{"compound": "monoclinic O2Zr", "space_group": "P21/c, no. 14", "system": "N_O-N_O, charge +2, spin 1, on the O site with 3 Zr at a mean 2.09 Å and the O site with 3 Zr at a mean 2.09 Å, about C1 symmetry, nucleus: Zr with 6 O at 2.07 to 2.26 Å and 1 N at 2.28 Å, 2.28 Å from the atom with the most spin", "method": "r2SCAN on HSE06 geometries", "remark": "the ground state is unsure; the isotropic part is numerically unsure by about 3 MHz; the isotropic part lacks core polarization; in a test radical the isotropic part was over 25% off the all-electron value", "⁹¹Zr isotropic hyperfine coupling constant [MHz]": -18.6}
{"compound": "ordered Hf0.5Zr0.5O2", "space_group": "Pc, no. 7", "system": "Al_Zr-Y_Zr, polar orthorhombic phase, Hf and Zr in alternate (001) planes, charge -1, spin 1/2, about C1 symmetry, nucleus: Zr with 7 O at 2.06 to 2.25 Å, 3.6 Å from the atom with the most spin", "method": "r2SCAN on HSE06 geometries", "remark": "this charge is never the stable one; the isotropic part is numerically unsure by about 3 MHz; the isotropic part lacks core polarization; in a test radical the isotropic part was over 25% off the all-electron value", "⁹¹Zr isotropic hyperfine coupling constant [MHz]": 5.34}